Computed values

yttrium scandium indium nitride Y2ScInN4 (space group Cm, #8) by MACE-MPA-0 (machine-learned potential) (remark: without LO-TO splitting) => ω_max(Γ) 564 cm^-1
Cd2Zn3S4Se (space group R3m, #160) by PET-OMat-S+D3(BJ) (machine-learned potential) (remark: without LO-TO splitting) => ω_max(Γ) 335 cm^-1
MnRhP4 (space group P2/m) by MACE-MPA-0 (machine-learned potential) (remark: without LO-TO splitting) => ω_max(Γ) 396 cm^-1
yttrium niobate (YNbO4) (space group P21, #4) by MACE-MPA-0 (machine-learned potential) (remark: without LO-TO splitting) => ω_max(Γ) 721 cm^-1; vs measured: YNbO4 (M fergusonite (monoclinic), C2/c): highest zone-centre phonon 815 cm⁻¹ (powder, Raman-active modes only, Raman spectroscopy)
intermetallic CoAg (space group P63/mmc, #194) by PET-OMat-S (machine-learned potential) (remark: without LO-TO splitting) => ω_max(Γ) 216 cm^-1
barium thorium telluride BaThTe4 (space group C2/m, #12) by MACE-MPA-0 (machine-learned potential) (remark: without LO-TO splitting) => ω_max(Γ) 160 cm^-1
intermetallic TaNb3Ru4 (space group Cmmm, #65) by PET-MAD-S 1.6 (machine-learned potential) (remark: without LO-TO splitting) => ω_max(Γ) 251 cm^-1
FeCoAs2 (space group Pmn21) by MACE-MPA-0 (machine-learned potential) (remark: without LO-TO splitting) => ω_max(Γ) 287 cm^-1
lead cadmium telluride Pb3CdTe4 (space group C2/m, #12) by PET-OMat-S (machine-learned potential) (remark: without LO-TO splitting) => ω_max(Γ) 106 cm^-1
lithium gallium aluminum oxide Li3Ga2AlO6 (space group C2/m, #12) by MACE-MPA-0 (machine-learned potential) (remark: without LO-TO splitting) => ω_max(Γ) 650 cm^-1
intermetallic Co2Ni (space group P-3m1, #164) by DFT (PBEsol) (remark: without LO-TO splitting) => ω_max(Γ) 286 cm^-1
intermetallic TiCoNi2Al2 (space group P3m1, #156) by SevenNet-0 (machine-learned potential) (remark: without LO-TO splitting) => ω_max(Γ) 311 cm^-1
BiSbSTe2 (space group R3m, #160) by PET-OMAD-S+D3(BJ) (machine-learned potential) (remark: without LO-TO splitting) => ω_max(Γ) 208 cm^-1
potassium lanthanum titanium oxide KLaTi2O6 (space group I-42m, #121) by SevenNet-l3i5 (machine-learned potential) (remark: without LO-TO splitting) => ω_max(Γ) 773 cm^-1
Sn3S4Se2 (space group Cm, #8) by PET-OMat-S+D3(BJ) (machine-learned potential) (remark: without LO-TO splitting) => ω_max(Γ) 317 cm^-1
Sn2GeSe6 (space group R-3, #148) by PET-OMAD-S+D3(BJ) (machine-learned potential) (remark: without LO-TO splitting) => ω_max(Γ) 246 cm^-1
vanadium niobium oxide VNbO4 (space group Imm2, #44) by PET-OMat-S (machine-learned potential) (remark: without LO-TO splitting) => ω_max(Γ) 861 cm^-1
SrAg2Hg (space group Cmcm) by DFT (PBE) (remark: without LO-TO splitting) => ω_max(Γ) 130 cm^-1
NaSbSSe (space group R3m) by PET-OMat-S (machine-learned potential) (remark: without LO-TO splitting) => ω_max(Γ) 222 cm^-1
TiTa2Nb2N5 (space group C2/m) by DFT (PBEsol) (remark: without LO-TO splitting) => ω_max(Γ) 681 cm^-1
hafnium cobalt nickel silicide HfCoNiSi2 (space group I-4m2, #119) by PET-OMat-S (machine-learned potential) (remark: without LO-TO splitting) => ω_max(Γ) 508 cm^-1
CsTlClBr (space group P4mm, #99) by PET-OMAD-S (machine-learned potential) (remark: without LO-TO splitting) => ω_max(Γ) 121 cm^-1
InGaNSb (space group R3m) by PW91 (remark: without LO-TO splitting) => ω_max(Γ) 510 cm^-1
WGeSi (space group I4mm, #107) by MACE-MPA-0 (machine-learned potential) (remark: without LO-TO splitting) => ω_max(Γ) 302 cm^-1
Ga2AlP2As (space group Cm, #8) by DFT (PBEsol) (remark: without LO-TO splitting) => ω_max(Γ) 430 cm^-1
Hf2CO (space group R-3m, #166) by DFT (PBEsol) (remark: without LO-TO splitting) => ω_max(Γ) 675 cm^-1
AuFeSe2 (space group R3m) by SevenNet-0 (machine-learned potential) (remark: without LO-TO splitting) => ω_max(Γ) 224 cm^-1
MgZnSe2 (space group P63mc) by PET-OMAD-S (machine-learned potential) (remark: without LO-TO splitting) => ω_max(Γ) 326 cm^-1
intermetallic CoNiCu (space group P3m1, #156) by PET-OMat-S (machine-learned potential) (remark: without LO-TO splitting) => ω_max(Γ) 267 cm^-1
magnesium cadmium zinc oxide Mg2CdZnO4 (space group Cm, #8) by MACE-MPA-0 (machine-learned potential) (remark: without LO-TO splitting) => ω_max(Γ) 516 cm^-1
iron nickel fluoride FeNiF4 (space group Cmmm, #65) by PET-OMat-S (machine-learned potential) (remark: without LO-TO splitting) => ω_max(Γ) 491 cm^-1
CrMnTe2 (space group R3m) by MACE-MPA-0 (machine-learned potential) (remark: without LO-TO splitting) => ω_max(Γ) 198 cm^-1